Relaxed structures from a DFT study of a Si dangling bond (backed by three O) near the interface of SiO2 on Si0.75Ge0.25(110) strained to Si

They can include metastable forms and reference structures, such as a clean host or a free molecule. Learned potentials proposed many of the starting structures, and made any amorphous part.

A reaction's end (FGe24H7O73Si128), relaxed in r2SCAN:
233
Lattice="10.8886 0 0 0 11.5491 0 -0.1192 0.8476 31.2664" pbc="T T T"
Si 1.522 4.108 0.543
Si 1.494 0.33 0.621
Si 7.94 2.172 0.636
Si 7.972 6.091 0.633
Si 2.876 6.046 0.688
Si 1.479 7.908 0.671
Si 2.734 9.894 0.711
Si 6.644 0.222 0.846
Si 2.906 2.207 0.769
Si 6.689 4.145 0.837
Si 6.716 8.046 0.848
Si 8.085 9.94 0.814
Si 0.009 0.311 2.508
Si 9.501 2.211 2.457
Si 0.027 4.128 2.452
Si 9.502 6.032 2.464
Ge 0.022 7.958 2.579
Si 9.547 9.931 2.629
Si 4.039 6.053 2.72
Si 3.996 9.915 2.698
Si 5.357 0.256 2.777
Si 4.051 2.187 2.785
Ge 5.411 4.128 2.812
Ge 5.4 8.004 2.798
Si 1.243 0.277 4.543
Si 8.167 2.2 4.466
Si 1.29 4.165 4.487
Si 8.206 6.048 4.493
Si 6.79 0.296 4.615
Ge 2.619 2.205 4.644
Si 2.672 6.052 4.606
Si 1.304 7.949 4.615
Ge 2.648 9.909 4.637
Ge 8.188 9.91 4.606
Si 6.862 4.133 4.661
Si 6.83 7.951 4.673
Si 10.854 0.25 6.51
Ge 9.47 2.174 6.48
Ge -0.017 4.154 6.492
Si 4.083 6.046 6.507
Si 9.5 6.091 6.465
Si 5.46 0.262 6.557
Ge 4.078 2.212 6.591
Si 5.473 4.148 6.556
Si -0.023 7.984 6.553
Si 5.436 7.975 6.571
Si 4.084 9.903 6.563
Si 9.515 9.894 6.583
Ge 8.125 6.064 8.422
Ge 1.346 0.27 8.471
Si 6.792 0.268 8.488
Si 2.703 2.223 8.531
Si 8.126 2.192 8.466
Si 1.336 4.109 8.478
Si 6.775 4.105 8.494
Ge 2.719 6.052 8.475
Si 1.339 7.998 8.479
Si 6.75 8.008 8.525
Si 2.739 9.877 8.5
Si 8.146 9.9 8.499
Si 9.489 2.189 10.391
Si -0.012 4.087 10.407
Si 4.076 6.086 10.433
Ge 9.543 6.063 10.398
Si 0.017 8.02 10.433
Si 9.513 9.901 10.415
Si -0.035 11.821 10.436
Ge 5.406 11.816 10.443
Si 4.012 2.203 10.466
Ge 5.417 4.126 10.459
Si 5.43 7.988 10.478
Si 4.036 9.864 10.469
Si 8.132 2.192 12.319
Si 1.318 4.102 12.35
Si 2.678 2.187 12.395
Si 6.781 4.094 12.414
Ge 2.677 6.064 12.357
Ge 8.134 6.053 12.385
Si 1.307 8.019 12.409
Si 6.743 7.992 12.436
Si 2.706 9.899 12.417
Ge 8.161 9.898 12.388
Si 1.343 11.805 12.358
Si 6.775 11.834 12.399
Ge 9.52 2.216 14.249
Si 4.055 2.17 14.305
Si 5.424 4.072 14.334
Si 0.007 4.152 14.295
Ge 4.097 6.065 14.339
Si 9.527 6.063 14.31
Ge 0.013 11.779 14.346
Si 5.417 11.823 14.32
Si -0.029 7.979 14.357
Si 5.423 8.031 14.395
Si 4.029 9.918 14.388
Si 9.483 9.863 14.379
Si 1.454 4.098 16.153
Ge 8.074 6.053 16.2
Si 2.775 2.166 16.262
Ge 8.199 2.189 16.265
Si 6.739 4.087 16.27
Si 2.726 6.033 16.276
Si 8.074 9.902 16.266
Si 1.35 11.847 16.333
Si 6.754 11.824 16.251
Ge 1.303 7.97 16.368
Si 6.684 8.014 16.392
Si 2.708 9.921 16.377
Si 0.181 4.189 18.065
Si 9.513 5.937 18.056
Si 4.108 2.177 18.215
Si 9.661 2.319 18.173
Si 5.442 4.103 18.241
Si 4.03 5.981 18.221
Si 9.406 9.965 18.176
Si 5.452 11.798 18.208
Si 10.664 7.969 18.259
Si -0.039 11.805 18.255
Si 5.279 7.944 18.373
Si 4.001 9.976 18.38
H 3.185 2.163 19.39
O 8.617 2.744 19.378
O 8.591 5.5 19.359
O 1.033 4.329 19.485
O 6.438 11.743 19.528
O 6.38 4.101 19.607
O 3.11 5.955 19.586
O 8.531 10.115 19.572
O 0.847 11.57 19.624
O 6.094 7.691 19.806
O 3.131 10.283 19.76
Si 7.961 4.12 19.937
Si 1.904 5.312 20.441
Si 0.288 7.913 20.539
Si 7.429 10.882 20.466
Si 1.772 10.645 20.581
O 1.015 6.533 21.02
O 1.097 9.241 21.007
H 9.855 7.959 21.19
Si 6.098 8.218 21.33
O 6.648 9.741 21.311
O 8.288 4.115 21.493
O 8.087 11.93 21.506
O 2.473 4.453 21.675
O 1.955 11.474 21.945
O 4.615 8.259 21.998
O 6.962 7.237 22.309
O 4.939 3.984 22.572
O 3.129 2.068 22.669
Si 3.35 3.67 22.757
Si 8.72 4.635 22.939
Si 7.714 0.871 23.003
O 6.605 2.037 23.019
O 9.178 6.196 22.985
Si 2.038 0.98 23.165
O 9.966 3.79 23.486
Si 8.095 7.294 23.485
O 0.684 1.77 23.557
Si 6.079 3.444 23.604
Si 4.441 8.372 23.607
O 8.422 8.882 23.659
O 9.037 1.334 23.771
O 7.356 4.421 23.806
O 7.073 11.18 23.778
O 3.197 9.31 23.984
Si 10.212 2.348 24.175
O 4.132 6.893 24.217
O 5.816 8.966 24.242
O 2.93 4.083 24.277
Si 7.237 9.73 24.407
O 2.453 11.745 24.514
H 5.114 12.01 24.608
H 0.373 8.99 24.872
O 0.726 9.882 24.884
O 7.841 6.865 25.05
Si 2.303 10.21 24.994
O 5.348 3.336 25.053
H 4.657 12.209 25.151
Si 3.893 3.83 25.566
Si 3.619 6.726 25.749
O 10.157 2.561 25.788
O 2.015 7.002 25.836
O 7.587 9.913 25.979
O 10.307 7.188 26.129
O 9.104 4.91 26.341
O 3.987 5.262 26.327
Si 8.828 6.5 26.286
F 6.761 0.765 26.548
O 3.263 2.699 26.518
O 2.846 10.022 26.518
O 4.384 7.868 26.587
Si 0.826 7.049 26.93
Si 9.491 3.462 26.959
Si 6.787 10.825 27.046
O 5.297 10.302 27.207
Si 4.06 9.289 27.292
O 8.157 2.838 27.633
O 8.149 7.064 27.637
O 1.384 1.317 27.801
Si 2.664 2.287 27.949
O 0.914 5.753 27.861
O 1.044 8.298 27.916
O 10.505 3.595 28.217
O 7.491 10.807 28.488
O 9.869 12.019 28.554
O 2.2 3.633 28.731
O 9.712 9.415 28.725
O 3.762 1.491 28.837
Si 0.822 4.474 28.822
O 7.387 4.98 28.935
O 3.852 8.9 28.854
Si 7.469 3.38 28.992
Si 7.436 6.577 28.996
Si 0.545 12.131 28.966
O 5.947 2.863 29.081
O 5.93 7.177 29.08
Si 0.388 9.184 29.076
O 1.129 10.625 29.138
Si 8.959 10.793 29.115
Si 4.821 2.072 29.912
Si 4.771 8.008 29.855
O 8.324 2.935 30.311
O 8.326 7.01 30.294
O 0.659 1.34 30.396
O 0.575 4.898 30.364
O 0.501 8.519 30.541
O 3.795 6.993 30.659
O 8.894 10.899 30.72
O 5.542 0.91 30.774
H 3.561 10.759 30.839
O 4.012 3.049 30.918
O 5.516 9.022 30.869
H 5.59 5.038 30.99

A reaction's end (FGe24H7O73Si128), relaxed in HSE06:
233
Lattice="10.8886 0 0 0 11.5491 0 -0.1192 0.8476 31.2664" pbc="T T T"
Si 1.502 4.096 0.568
Si 7.958 6.088 0.641
Si 1.513 0.335 0.673
Si 7.928 2.171 0.668
Si 2.848 6.045 0.688
Si 1.458 7.911 0.654
Si 2.727 9.887 0.737
Si 2.907 2.219 0.815
Si 8.034 9.943 0.839
Si 6.612 0.235 0.882
Si 6.68 4.144 0.858
Si 6.69 8.034 0.862
Si -0.004 0.31 2.529
Si 9.491 2.21 2.48
Si 0.009 4.129 2.47
Si 9.486 6.031 2.473
Ge 0.005 7.958 2.573
Si 9.53 9.933 2.629
Si 4.012 6.052 2.724
Si 3.983 9.911 2.721
Si 5.336 0.256 2.811
Si 4.052 2.196 2.82
Ge 5.403 4.139 2.834
Ge 5.379 7.995 2.815
Si 8.154 2.2 4.479
Si 1.274 4.168 4.5
Si 8.2 6.051 4.503
Si 1.228 0.276 4.559
Si 6.781 0.295 4.632
Si 2.656 6.052 4.614
Si 1.289 7.948 4.616
Ge 8.179 9.909 4.613
Ge 2.601 2.208 4.662
Si 6.858 4.139 4.678
Si 6.821 7.948 4.683
Ge 2.634 9.907 4.656
Si 10.843 0.248 6.521
Ge 9.46 2.173 6.49
Ge 10.86 4.156 6.504
Si 4.076 6.048 6.508
Si 9.493 6.096 6.471
Si 5.453 0.261 6.57
Ge 4.072 2.213 6.6
Si 5.465 4.151 6.564
Si 5.428 7.975 6.577
Si 10.858 7.985 6.556
Si 4.079 9.902 6.574
Si 9.507 9.892 6.588
Ge 8.118 6.067 8.425
Ge 1.343 0.27 8.476
Si 6.787 0.268 8.495
Si 2.698 2.225 8.539
Si 8.118 2.193 8.473
Si 1.331 4.11 8.485
Si 6.77 4.105 8.498
Ge 2.713 6.054 8.476
Si 1.335 8.001 8.478
Si 6.743 8.011 8.528
Si 2.736 9.876 8.507
Si 8.14 9.901 8.501
Si 9.485 2.189 10.393
Si -0.015 4.086 10.409
Si 4.075 6.09 10.431
Ge 9.544 6.066 10.396
Si 0.016 8.025 10.43
Si 9.511 9.903 10.411
Si -0.039 11.822 10.438
Ge 5.401 11.817 10.447
Si 4.008 2.204 10.469
Ge 5.413 4.127 10.461
Si 5.427 7.99 10.48
Si 4.033 9.863 10.472
Si 8.132 2.194 12.318
Si 1.318 4.102 12.347
Si 2.675 2.188 12.393
Si 6.783 4.095 12.41
Ge 2.673 6.068 12.351
Ge 8.135 6.055 12.381
Si 1.306 8.025 12.403
Si 6.743 7.994 12.432
Si 2.706 9.902 12.416
Ge 8.162 9.9 12.384
Si 1.344 11.805 12.352
Si 6.776 11.837 12.4
Ge 9.525 2.218 14.246
Si 4.057 2.171 14.294
Si 5.423 4.071 14.322
Si 0.012 4.155 14.291
Ge 4.101 6.068 14.328
Si 9.535 6.066 14.3
Si -0.025 7.982 14.35
Ge 0.019 11.779 14.341
Si 5.418 11.827 14.316
Si 5.426 8.037 14.387
Si 4.032 9.922 14.383
Si 9.487 9.863 14.37
Si 1.465 4.099 16.143
Si 6.743 4.09 16.25
Ge 8.077 6.056 16.183
Si 6.758 11.827 16.243
Si 2.784 2.168 16.25
Ge 8.204 2.194 16.263
Si 2.732 6.036 16.265
Si 8.078 9.909 16.251
Si 1.363 11.849 16.323
Ge 1.307 7.972 16.36
Si 6.691 8.021 16.377
Si 2.715 9.922 16.37
Si 9.52 5.937 18.036
Si 0.196 4.197 18.057
Si 4.122 2.178 18.197
Si 9.676 2.328 18.167
Si 5.452 4.102 18.218
Si 4.043 5.982 18.202
Si 10.657 7.974 18.242
Si 9.417 9.975 18.154
Si -0.024 11.815 18.242
Si 5.457 11.794 18.198
Si 5.294 7.942 18.357
Si 4.007 9.974 18.373
O 8.605 5.496 19.337
H 3.202 2.17 19.371
O 8.65 2.75 19.386
O 1.049 4.342 19.473
O 8.542 10.125 19.546
O 6.438 11.73 19.52
O 6.4 4.092 19.571
O 3.121 5.962 19.561
O 0.867 11.59 19.605
O 3.138 10.288 19.748
O 6.132 7.677 19.771
Si 7.975 4.124 19.921
Si 1.914 5.335 20.421
Si 7.434 10.867 20.446
Si 0.283 7.927 20.521
Si 1.778 10.655 20.564
O 1.022 6.554 20.984
O 1.089 9.257 20.963
H 9.858 7.963 21.188
Si 6.164 8.179 21.301
O 6.667 9.715 21.282
O 8.271 4.141 21.481
O 8.083 11.899 21.505
O 2.485 4.514 21.675
O 1.951 11.465 21.939
O 4.699 8.164 21.996
O 7.076 7.232 22.263
O 3.052 2.106 22.589
O 4.931 3.967 22.566
Si 3.336 3.686 22.738
Si 8.72 4.595 22.941
Si 7.681 0.831 22.991
O 6.596 2.012 22.986
O 9.217 6.141 23.03
Si 2.056 0.969 23.155
O 9.941 3.685 23.446
Si 8.158 7.284 23.484
O 0.665 1.646 23.64
Si 6.071 3.412 23.584
Si 4.506 8.305 23.595
O 8.463 8.885 23.659
O 6.981 11.148 23.745
O 8.994 1.256 23.8
O 7.35 4.38 23.8
O 3.363 9.355 23.93
Si 10.181 2.269 24.19
O 4.101 6.864 24.218
O 2.933 4.053 24.271
O 5.893 8.844 24.263
Si 7.244 9.706 24.366
O 2.654 11.775 24.464
O 0.955 9.709 24.7
Si 2.451 10.23 24.928
O 5.338 3.248 25.027
O 7.854 6.87 25.04
H 0.231 10.12 25.192
Si 3.901 3.787 25.551
O 10.104 2.542 25.79
Si 3.604 6.675 25.752
O 2.01 6.909 25.885
O 7.65 10.004 25.931
H 9.134 10.473 26.015
F 9.984 10.906 26.07
O 10.279 7.131 26.162
O 9.023 4.874 26.335
O 4.034 5.217 26.299
Si 8.803 6.471 26.295
H 6.583 0.727 26.455
O 3.263 2.681 26.521
O 2.932 10.037 26.475
O 4.369 7.814 26.589
Si 0.803 7.072 26.94
Si 9.458 3.45 26.963
Si 6.76 10.928 26.988
O 5.374 10.187 27.185
Si 4.087 9.246 27.276
O 8.107 7.042 27.636
O 8.145 2.801 27.665
O 1.376 1.349 27.835
O 0.999 8.383 27.853
Si 2.654 2.32 27.958
O 0.874 5.854 27.983
O 10.495 3.642 28.19
O 7.523 10.958 28.4
O 2.188 3.687 28.692
O 9.688 9.487 28.741
O 9.876 12.104 28.668
Si 0.801 4.507 28.835
O 3.862 8.886 28.841
O 3.749 1.535 28.858
Si 7.468 3.366 29.025
O 7.397 4.962 28.954
Si 7.419 6.559 29.007
Si 0.559 12.168 29.016
O 5.944 2.861 29.114
O 5.91 7.139 29.102
Si 0.368 9.228 29.057
Si 8.941 10.868 29.129
O 1.123 10.656 29.154
Si 4.8 2.099 29.945
Si 4.758 7.991 29.859
O 8.313 2.929 30.347
O 8.304 7.002 30.304
O 0.715 1.367 30.441
O 0.555 4.84 30.399
O 0.504 8.537 30.509
O 3.768 6.995 30.666
O 8.792 10.911 30.724
O 5.504 0.936 30.815
O 3.989 3.078 30.941
O 5.506 9.001 30.872
H 3.558 10.76 30.87
H 5.582 5.031 31.012

A reaction's end (FGe24H7O73Si128), relaxed in HSE06:
233
Lattice="10.8886 0 0 0 11.5491 0 -0.1192 0.8476 31.2664" pbc="T T T"
Si 1.499 0.327 0.649
Si 1.522 4.104 0.557
Si 7.969 6.093 0.646
Si 7.941 2.178 0.662
Si 2.876 6.045 0.697
Si 1.483 7.909 0.688
Si 2.737 9.892 0.739
Si 2.907 2.207 0.791
Si 8.074 9.944 0.826
Si 6.64 0.23 0.867
Si 6.689 4.148 0.857
Si 6.711 8.046 0.862
Si 0.005 0.312 2.524
Si 9.502 2.213 2.477
Si 0.024 4.13 2.462
Si 9.499 6.031 2.476
Ge 0.018 7.958 2.591
Si 9.544 9.934 2.634
Si 4.036 6.053 2.73
Si 3.997 9.917 2.72
Si 5.356 0.257 2.796
Si 4.055 2.188 2.802
Ge 5.412 4.131 2.832
Ge 5.397 8.003 2.814
Si 8.166 2.2 4.478
Si 1.288 4.169 4.494
Si 8.207 6.049 4.502
Si 1.238 0.277 4.555
Si 6.79 0.298 4.627
Si 2.671 6.053 4.614
Si 1.304 7.949 4.626
Ge 8.188 9.911 4.613
Ge 2.615 2.206 4.654
Si 6.866 4.136 4.677
Si 6.832 7.95 4.685
Ge 2.646 9.91 4.655
Si 10.853 0.248 6.518
Ge 9.47 2.173 6.488
Ge -0.017 4.156 6.498
Si 4.085 6.047 6.51
Si 9.501 6.095 6.47
Si 5.462 0.262 6.566
Ge 4.08 2.213 6.597
Si 5.474 4.15 6.564
Si -0.024 7.985 6.56
Si 5.437 7.975 6.578
Si 4.088 9.903 6.574
Si 9.516 9.893 6.589
Ge 8.124 6.066 8.424
Ge 1.349 0.27 8.475
Si 6.794 0.269 8.492
Si 2.703 2.225 8.535
Si 8.126 2.193 8.471
Si 1.338 4.11 8.482
Si 6.776 4.105 8.498
Ge 2.719 6.054 8.477
Si 1.341 8.001 8.481
Si 6.749 8.011 8.529
Si 2.742 9.876 8.506
Si 8.147 9.901 8.501
Si 9.49 2.189 10.391
Si -0.011 4.086 10.407
Si 4.079 6.09 10.432
Ge 9.547 6.065 10.396
Si 0.02 8.024 10.431
Si 9.514 9.902 10.413
Si -0.035 11.822 10.436
Ge 5.405 11.816 10.444
Si 4.011 2.204 10.467
Ge 5.416 4.127 10.46
Si 5.431 7.989 10.481
Si 4.037 9.862 10.471
Si 8.133 2.194 12.314
Si 1.32 4.102 12.346
Si 2.676 2.187 12.391
Si 6.784 4.094 12.41
Ge 2.675 6.067 12.353
Ge 8.136 6.055 12.38
Si 1.308 8.024 12.405
Si 6.744 7.993 12.435
Si 2.708 9.901 12.414
Ge 8.162 9.899 12.385
Si 1.345 11.804 12.351
Si 6.777 11.836 12.398
Ge 9.525 2.217 14.24
Si 4.057 2.17 14.293
Si 5.423 4.071 14.322
Si 0.011 4.155 14.288
Ge 4.1 6.067 14.332
Si 9.533 6.066 14.301
Si -0.026 7.981 14.35
Ge 0.016 11.777 14.338
Si 5.417 11.825 14.314
Si 5.425 8.036 14.392
Si 4.031 9.92 14.382
Si 9.484 9.861 14.375
Si 1.462 4.099 16.14
Si 2.78 2.167 16.247
Si 6.744 4.087 16.248
Ge 8.073 6.057 16.183
Si 6.755 11.824 16.241
Ge 8.201 2.19 16.254
Si 2.729 6.035 16.269
Si 8.073 9.904 16.257
Si 1.358 11.849 16.319
Ge 1.304 7.972 16.36
Si 6.683 8.019 16.389
Si 2.709 9.923 16.366
Si 9.515 5.936 18.036
Si 0.188 4.194 18.05
Si 4.118 2.178 18.193
Si 9.671 2.324 18.157
Si 5.452 4.1 18.214
Si 4.039 5.974 18.208
Si 10.655 7.972 18.244
Si 9.407 9.974 18.163
Si -0.033 11.811 18.236
Si 5.453 11.795 18.195
Si 5.274 7.945 18.369
Si 3.997 9.979 18.368
O 8.599 5.494 19.337
H 3.198 2.172 19.367
O 8.64 2.746 19.37
O 1.036 4.337 19.469
O 6.432 11.733 19.516
O 6.395 4.09 19.572
O 3.129 5.929 19.575
O 8.539 10.136 19.558
O 0.85 11.581 19.603
O 3.128 10.297 19.744
O 6.081 7.696 19.803
Si 7.971 4.118 19.915
Si 1.911 5.311 20.426
Si 0.294 7.916 20.519
Si 7.429 10.884 20.454
Si 1.767 10.655 20.561
O 1.036 6.544 20.989
O 1.095 9.249 20.973
H 9.87 7.95 21.188
Si 6.105 8.218 21.327
O 6.661 9.735 21.293
O 8.281 4.123 21.473
O 8.073 11.934 21.499
O 2.461 4.46 21.671
O 1.929 11.474 21.932
O 4.629 8.262 22.004
O 6.971 7.242 22.304
O 3.086 2.069 22.648
O 4.918 3.959 22.56
Si 3.329 3.663 22.748
Si 8.7 4.627 22.925
Si 7.7 0.859 22.998
O 6.599 2.029 23.021
O 9.169 6.183 22.982
Si 2.01 0.974 23.154
O 9.929 3.765 23.479
Si 8.096 7.287 23.487
O 0.656 1.752 23.564
Si 6.062 3.434 23.592
Si 4.45 8.371 23.61
O 8.427 8.873 23.661
O 9.018 1.308 23.78
O 7.329 4.423 23.778
O 7.054 11.161 23.755
O 3.221 9.325 23.982
Si 10.184 2.332 24.178
O 4.113 6.901 24.218
O 5.831 8.941 24.25
O 2.921 4.072 24.27
Si 7.242 9.723 24.4
O 2.45 11.746 24.497
H 5.097 12.001 24.596
H 0.41 8.978 24.864
O 0.75 9.871 24.884
O 5.336 3.332 25.041
Si 2.321 10.216 24.99
O 7.853 6.86 25.052
H 4.665 12.211 25.156
Si 3.885 3.827 25.557
Si 3.608 6.725 25.749
O 10.129 2.558 25.788
O 2.007 6.994 25.854
O 7.599 9.929 25.964
O 10.305 7.173 26.155
O 3.984 5.259 26.31
Si 8.824 6.494 26.298
O 9.089 4.904 26.352
F 6.752 0.765 26.549
O 3.259 2.705 26.52
O 2.871 10.029 26.511
O 4.376 7.86 26.59
Si 9.486 3.463 26.967
Si 0.825 7.052 26.952
Si 6.799 10.826 27.039
O 5.319 10.282 27.207
Si 4.074 9.284 27.291
O 8.139 7.056 27.645
O 8.167 2.842 27.667
O 1.4 1.318 27.831
O 0.921 5.774 27.901
O 1.041 8.312 27.922
Si 2.674 2.297 27.956
O 10.52 3.607 28.206
O 7.513 10.813 28.472
O 9.889 12.019 28.582
O 2.207 3.643 28.729
O 3.782 1.515 28.839
Si 0.829 4.478 28.832
O 9.723 9.422 28.753
O 3.869 8.9 28.853
Si 7.481 3.387 29.024
O 7.395 4.982 28.961
Si 7.435 6.577 29.012
Si 0.562 12.129 28.992
O 5.96 2.875 29.119
O 5.929 7.169 29.097
Si 0.397 9.189 29.093
Si 8.966 10.799 29.128
O 1.142 10.625 29.159
Si 4.824 2.087 29.932
Si 4.773 8.006 29.864
O 8.332 2.948 30.343
O 8.319 7.013 30.31
O 0.674 1.33 30.423
O 0.583 4.878 30.379
O 0.518 8.524 30.554
O 3.789 7.002 30.669
O 8.866 10.905 30.727
O 5.535 0.925 30.799
O 4.002 3.053 30.934
O 5.518 9.013 30.881
H 3.567 10.76 30.87
H 5.588 5.036 31.014
